Calculated properties

| formula | space group | case | functional | remark | result |
|---|---|---|---|---|---|
| orthorhombic Fe3Pd13 | Amm2 | (111)-oriented surface | RPBE | - | adsorption energy of H by RPBE -0.28 eV; adsorption energy of S by RPBE -1.494 eV; adsorption energy of H less that of S by RPBE 1.21 eV |
| orthorhombic BaInBi | Pnma | (101)-oriented surface | RPBE | relaxed again to a b axis 9% longer than its try's | adsorption energy of H by RPBE -0.11 eV; adsorption energy of OH by RPBE -1.28 eV; adsorption energy of H less that of OH by RPBE 1.18 eV |
| monoclinic WNi | P21/m | (010)-oriented surface, slab: large | RPBE | - | adsorption energy of H by RPBE -0.69 eV |
| NbGe2 | P6222 | (0001) surface, slab: large | RPBE | - | adsorption energy of H by RPBE 0.02 eV; adsorption energy of N by RPBE -0.07 eV; adsorption energy of H less that of N by RPBE 0.086 eV |
| tetragonal ordered NiIn0.2Al0.8 | P4/mmm | (001)-oriented surface | RPBE | - | adsorption energy of H by RPBE 0.04 eV |
| cubic La4RuAg | F-43m | (100)-oriented surface | RPBE | - | adsorption energy of H by RPBE -0.73 eV |
| orthorhombic Zr5Si2Te2 | Cmce | (100)-oriented surface | RPBE | - | adsorption energy of H by RPBE -0.51 eV |
| tetragonal Nb3Mo | P4/mmm | slab: large | RPBE | - | adsorption energy of H by RPBE -0.79 eV; adsorption energy of S by RPBE -2.97 eV; adsorption energy of H less that of S by RPBE 2.19 eV |
| hexagonal Y5Ge3 | P63/mcm | (0001)-oriented surface | RPBE | - | adsorption energy of H by RPBE -1.16 eV |
| orthorhombic WMo2NiB3 | Cmcm | (130)-oriented surface | RPBE | - | adsorption energy of H by RPBE -0.84 eV; adsorption energy of N by RPBE -1.65 eV; adsorption energy of H less that of N by RPBE 0.808 eV |
| hexagonal TiFe6Ge6 | P6/mmm | (0001)-oriented surface | RPBE | - | adsorption energy of H by RPBE -0.37 eV; adsorption energy of OH by RPBE 0.33 eV; adsorption energy of H less that of OH by RPBE -0.69 eV |
| hexagonal FeNb4S8 | P63/mmc | (0001)-oriented surface | RPBE | - | adsorption energy of H by RPBE 0.25 eV; adsorption energy of OH by RPBE -0.54 eV; adsorption energy of H less that of OH by RPBE 0.79 eV |
| hexagonal Zr5Sn3O | P63/mcm | - | RPBE | - | adsorption energy of H by RPBE -1.00 eV |
| 6H-BaRuO3 | P63/mmc | (10-10)-oriented surface | RPBE | - | adsorption energy of H by RPBE -0.72 eV; adsorption energy of CH3 by RPBE 0.57 eV; adsorption energy of H less that of CH3 by RPBE -1.28 eV |
| WC-type MoN | P-6m2 | (10-10)-oriented surface | RPBE | - | adsorption energy of H by RPBE -0.507 eV |
| tetragonal BiNiO4 | I41md | (100)-oriented surface | RPBE | relaxed again to a volume 8% larger than its try's | adsorption energy of H by RPBE -1.96 eV; adsorption energy of CH3 by RPBE -0.63 eV; adsorption energy of H less that of CH3 by RPBE -1.33 eV |
| cubic PbSn3Te4 | Pm-3m | (110)-oriented surface | RPBE | - | adsorption energy of H by RPBE 1.18 eV |
| orthorhombic Ta3Nb2B6 | Cmmm | (010)-oriented surface, slab: large | RPBE | - | adsorption energy of H by RPBE -0.995 eV |
| tetragonal Tb5Pd2Bi | I4/mcm | (001)-oriented surface | RPBE | - | adsorption energy of H by RPBE -0.71 eV |
| tetragonal ZnRuO4 | I-4 | (100)-oriented surface, slab: large | RPBE | relaxed again to a volume 13% larger than its try's | adsorption energy of H by RPBE -0.429 eV |
| hexagonal SrNi2Pt3 | P6/mmm | (20-21)-oriented surface | RPBE | - | adsorption energy of H by RPBE -0.78 eV; adsorption energy of S by RPBE -2.04 eV; adsorption energy of H less that of S by RPBE 1.26 eV |
| Ti5In2Sb | I4/mcm | (110) surface, slab: large | RPBE | - | adsorption energy of H by RPBE -0.82 eV; adsorption energy of OH by RPBE -1.685 eV; adsorption energy of H less that of OH by RPBE 0.87 eV |
| CaCu5-type LaCu5 | P6/mmm | (0001)-oriented surface, slab: large | RPBE | - | adsorption energy of H by RPBE -0.374 eV |
| tetragonal Zr5Te4 | I4/m | (110)-oriented surface | RPBE | - | adsorption energy of H by RPBE -0.41 eV |
| orthorhombic Y2(SeO4)3 | Pbcn | (100)-oriented surface | RPBE | - | adsorption energy of H by RPBE -0.02 eV |
| tetragonal V2Ga5 | P4/mbm | (100)-oriented surface, slab: large | RPBE | - | adsorption energy of H by RPBE -0.699 eV |
| orthorhombic ZrMnSi | Pnma | (101)-oriented surface | RPBE | - | adsorption energy of H by RPBE -0.92 eV; adsorption energy of S by RPBE -3.19 eV; adsorption energy of H less that of S by RPBE 2.27 eV |
| Mn3Zn11 | Immm | (010) surface | RPBE | - | adsorption energy of H by RPBE -0.09 eV; adsorption energy of OH by RPBE -0.51 eV; adsorption energy of H less that of OH by RPBE 0.42 eV |
| Au3Sn | I4/mmm | (110) surface | RPBE | - | adsorption energy of H by RPBE 0.39 eV |
| hexagonal Rh6In3Sn2B2 | P-62m | (10-10)-oriented surface | RPBE | - | adsorption energy of H by RPBE -0.37 eV; adsorption energy of OH by RPBE 0.06 eV; adsorption energy of H less that of OH by RPBE -0.44 eV |
| tetragonal MoB | I41/amd | - | RPBE | - | adsorption energy of H by RPBE -0.116 eV |
| orthorhombic NaMn2N3 | Cmc21 | (001)-oriented surface | RPBE | - | adsorption energy of H by RPBE -0.28 eV; adsorption energy of OH by RPBE -0.45 eV; adsorption energy of H less that of OH by RPBE 0.17 eV |